Computed values

crystal  space group  case  functional  remark  result
the gas-phase reaction GeMe4 + H2S → GeMe3(SH) + CH4  -  -  CCSD(T)//PBE0-D3(BJ)  not checked against measurements; the barrier from the reactants' complex may be much higher  enthalpy of activation, ΔH‡, at T = 298 K for a single step, with separated reactants as the zero of enthalpy 213.7 kJ/mol
clean Si(001)-2×1, with its top three layers of Ge  -  reaction Si2H6(g) → SiH3* + SiH3* (dissociative adsorption; the two halves go to the two atoms of one dimer) at whichever two nearby dimer atoms give the lowest path (bare Ge and bare Ge), 2.36 nm² cell  transition-state theory on rev-vdW-DF2//r2SCAN+rVV10  r2SCAN+rVV10 missed its lab check on barriers  log10 of the number of barrier crossings per second per free site from the gas at 1 Torr, 400 °C -2.9; log10 of the number of barrier crossings per second per free site from the gas at 1 Torr, 600 °C -1.8; log10 of the number of barrier crossings per second per free site from the gas at 1 Torr, 800 °C -1.0; log10 of the number of barrier crossings per second per free site from the gas at 1 Torr, 1000 °C -0.5; log10 of the rate constant in s⁻¹ from the adsorbed state at 400 °C 4.4; log10 of the rate constant in s⁻¹ from the adsorbed state at 600 °C 6.2
an isolated pair of neutral Na and K atoms  -  lowest electronic state found  scalar-relativistic r2SCAN  -  HOMO energy at 0.9 Å -3.52 eV; HOMO energy at 1 Å -3.54 eV; HOMO energy at 1.1 Å -3.52 eV; HOMO energy at 1.2 Å -3.46 eV; HOMO energy at 1.3 Å -3.40 eV; HOMO energy at 1.4 Å -3.35 eV
polar orthorhombic ZrO2 (space group 29) with a cation-site Ce fraction of 12.5%  -  (111)-oriented film at +2% biaxial strain, single Zr28Ce4O64 special quasirandom structure  r2SCAN  not checked against measurements  mean strain-clamped static permittivity, electronic plus ionic 32.3; out-of-plane static relative permittivity of the film, strain-clamped 30.8; mean optical dielectric constant 5.27; κ along the long axis a (static, fixed strain) 24.7; b-axis static k value at fixed strain 34.2; static dielectric tensor component ε_33 at fixed strain, with 3 along the polar axis c 38.2
gas-phase reaction of As(OH) with a free electron to produce As and the OH⁻ anion  -  -  PBE0-D3(BJ)//ωB97X-D3(BJ)  not checked against measurements  thermochemical threshold E_th(0 K) 1.62 eV
nitrogen-decorated oxygen vacancy close to the a-Al2O3/bixbyite-In2O3(001) interface  -  at a depth of 5.2 Å in amorphous Al2O3 from interface 1  HISS  one site in one model; one charge is only metastable; includes a wider rearrangement of the stack; the same calculation in HSE06 missed its lab check  +2/+1 transition level above the VBM of bixbyite In2O3 3.60 eV
S at the coincidence interface of Ir(111) with N-terminated TiN(111)  -  substituting on the most compressed Ir site, one solute atom per 1.02 nm², matched at 16:13 surface cells, rotated by 13.9°, TiN strained by 0.8% and 0.8%  r2SCAN  not checked against measurements; an idealized interface, with no sites tried inside the TiN  solute segregation energy, referenced to a substitutional site in bulk Ir (negative values favour segregation) -1.20 eV
C2H6 adsorbed on Si-terminated MnP-type RhSi(011) (axes b < a < c)  -  -  rev-vdW-DF2  this method missed its lab check  adsorption energy (negative values indicate binding) -0.26 eV; E_form using CH4 gas and H2 gas as references 0.45 eV
a-InGaZnO (In:Ga:Zn = 4:2:3)  -  O atom (bonded to 3 In and 1 Zn; to 2 In and 1 Zn without the defect; 3.45 Å from the defect) at an O vacancy (charge +2; the missing O was bonded to 2 In and 1 Zn; nearest metals Zn at 2.0 Å, In at 2.4 Å, In at 2.6 Å, In at 3.1 Å and Zn at 3.1 Å)  r2SCAN  such values missed their lab check; a learned potential made the glass  ¹⁷O quadrupolar coupling constant C_Q -2.73 MHz; asymmetry parameter of the nuclear quadrupole interaction 0.56
AlN  P63mc  Mg on Al's site at the threading mixed (a+c) dislocation, b = 1/3⟨11-23⟩, line direction [0001], slip plane (1-100), lowest-energy core found, one defect every 10.0 Å along the line  HSE06 on r2SCAN geometries  the same calculation in r2SCAN missed its lab check in Si; may not be converged with the cell's size  segregation energy to the dislocation with E_F at VBM + 1.35 eV, sign chosen so that positive means attraction 2.46 eV; segregation energy to the dislocation with E_F at VBM + 4.15 eV, sign chosen so that positive means attraction 1.24 eV
gaseous SiCl2(NEt2)  -  name: dichloro(diethylamido)silicon  ωB97M-V//ωB97X-D3(BJ)  -  energy of the relaxed cation relative to the cation at the neutral geometry -1.17 eV; change in anion energy upon geometry optimization from the neutral structure -1.14 eV
GaN  P63mc  Si on Ga's site at the prismatic stacking fault on (11-20), R = 1/2[1-101], q = +1  r2SCAN  -  Bader charge of Si at the site nearest the fault plane 3.12 e; shortest interatomic distance from Si at the site adjacent to the fault plane (closest site) 1.766 angstrom; silicon Bader net charge away from the fault (bulk-like site) 3.14 e; d_NN(Si) far from the fault 1.78 angstrom
amorphous Ta2O5 with 4.7 OH per nm²  -  MoO2Cl2 adsorbed on a full inhibitor layer of ethanol (bound by EtOH + OH* → C2H5O* + H2O; 4.7 per nm²), 1.27 nm² cell, gas at 10 Pa  transition-state theory on rev-vdW-DF2//r2SCAN+rVV10  not checked against measurements; one patch of a glass that a learned potential made; the slab has a lower form; with estimated vibrations  common logarithm of the fraction of sites occupied by the intact molecule at equilibrium at 400 °C, disregarding reactions -9.9
unimolecular decomposition of LaBr2(NH2)(g) to LaBr(NH2)(g) and Br(g)  -  -  B2GP-PLYP-D3(BJ)//ωB97X-D3(BJ)  not checked against measurements  0 K bond dissociation energy 4.75 eV
bare RuAl(110)  -  C atom (in C4H12N2Si; bonded to 3 H and N; one of 4 alike) of reacted SiH2(NMe2)2 (split into C4H12N2Si (on Al and Ru) and 2 × H (on Ru)), coverage 1.00 per nm²  r2SCAN ΔSCF on r2SCAN+rVV10 geometries  not checked against measurements; other products may be lower; the hole is probably overscreened in this small cell; a charge-transfer final state, so the main line may lie higher  core-level C 1s binding-energy shift (relative to C bonded to 3 H and N in gaseous SiH2(NMe2)2, after adding the adsorbate-free surface's work function) -0.70 eV; final-state (screening) part of the C 1s shift (relative to C bonded to 3 H and N in gaseous SiH2(NMe2)2, after adding the adsorbate-free surface's work function) -1.68 eV
Ag(100) slab, initially bare, with Br surface coverage of 18.1 atoms per square nanometre  -  cell area 1.33 nm²  r2SCAN+rVV10  a rebuilt layer, which a real surface needn't reach; from a provisional projection  avg. Br-Ag ICOHP (added Br bonded to 5 Ag, ≥1 of them over 0.6 Å above it) -0.65 eV; Br–Ag bond order ⟨ICOBI⟩ for added Br with 5-fold Ag coordination and at least one bonded Ag more than 0.6 Å above it 0.11
amorphous Si36N22C28H54 (SiCN:H, [H] = 39 at.%)  -  reaction Si-N + CH3OH → Si-OCH3 + H-N of one molecule with one Si-N bond, at the bond giving the lowest saddle point located  r2SCAN on r2SCAN+rVV10 geometries  barely checked against measurements; the glass is a bond-switching model; probably about 0.2 eV too low, to judge by coupled cluster on molecules; the attacked bond doesn't fully break  transition-state energy above the molecule's lowest state beside the bond 0.94 eV
4H-SiC  P63mc  Ca-on-Si substitution, energetically preferred configuration in each charge state  r2SCAN  the spin is unsure; not checked against measurements  relaxation volume in charge state 0 13.4 Å³; rate of change of formation energy with (001) in-plane biaxial tensile strain at charge 0 -384 meV/%; dE_f/dε (uniaxial stress ∥ [100], tensile ε > 0, q = 0) -154 meV/%
one C atom filling a single Al vacancy 2.2 Å beneath the Al/Rh-terminated (110) facet of RhAl  -  relaxed C position: off-site  BEEF-vdW on rescaled rev-vdW-DF2 geometries  the same calculation in rev-vdW-DF2 missed its lab check on pure metals; run without spin, though it may be magnetic  substitution energy E_subst with CH4 gas minus 2 H2 as the C source and solid Al as the Al sink 5.59 eV; solute segregation energy (zero at the corresponding site 4.3 Å deep, negative where this site is more stable) -0.87 eV
amorphous InGaZnO4 (cooled at 270 K/ps)  -  Zn atom (bonded to 4 O; 3.87 Å from the defect) at an O vacancy holding one H (charge +1; as H on metal; the missing O was bonded to 2 In and 2 Ga; nearest metals Ga at 1.9 Å, In at 2.2 Å, Ga at 2.6 Å, In at 2.8 Å and In at 3.5 Å)  LAK on r2SCAN geometries  such values missed their lab check; a learned potential made the glass  ⁶⁷Zn quadrupolar coupling constant C_Q 17.1 MHz
the gas-phase dissociative ionization e⁻ + CoCp(CO)2 → Co(CO)2⁺ + Cp + 2 e⁻  -  -  ωB97M-V//ωB97X-D3(BJ)  not checked against measurements; unsure, as CCSD(T) disagrees  thermochemical threshold E_th(0 K) 9.99 eV
aqueous [Ag(C6H4N3)(H2O)] complex  -  linear, singlet, ligand bound by 1 ring N; ligand, in any protonation state: benzotriazole  B3LYP-D4/C-PCM with no outer waters  -  highest normal-mode frequency (harmonic) 3812 cm^-1
NH2* on Rh(111)  -  A = 1.01 nm²  optB88-vdW//rev-vdW-DF2  lies above a mixture of thinner and denser layers in rev-vdW-DF2  E_f per adsorbate at 9.9 nm⁻² (average, referenced to NH3(g) and H2(g)) -0.05 eV
gaseous PF5  -  name: phosphorus pentafluoride  ωB97M-V//ωB97X-D3(BJ)  -  cation relaxation energy, E(relaxed) − E(at neutral geometry), for a cation in loosely bound fragments -2.09 eV